PBEsol predicts that an SnS-type monolayer of GeS (at -1% biaxial strain, in a form that is relaxed from a start with the two planes slid opposite ways, and the metals close together between the chalcogens, on the polar form's lattice) (remark: not checked against measurements) has an energy relative to the polar phase of 85.65 meV per 4-atom cell.
PBEsol predicts that a SnS-type single-layer SnSiSeTe (top sublayer Si + Te, bottom sublayer Sn + Se) (with the off-centring along the diagonal, lattice relaxed independently) (remark: not checked against measurements; the gap closes, so it's sensitive to the k-mesh) has an energy relative to the polar phase of 3.39 meV per 4-atom cell.
r2SCAN predicts that the SnS-type SnTe monolayer (in a form that is relaxed from a start with the two planes slid opposite ways, and the metals close together between the chalcogens, on the polar form's lattice) (remark: not checked against measurements) has an energy relative to the polar phase of 131.56 meV per 4-atom cell.
r2SCAN predicts that the SnS-type GeTe monolayer (displacement switched to the zigzag direction, polar lattice kept) (remark: not checked against measurements; the gap closes, so it's sensitive to the k-mesh) has an energy relative to the polar phase of 140.51 meV per 4-atom cell.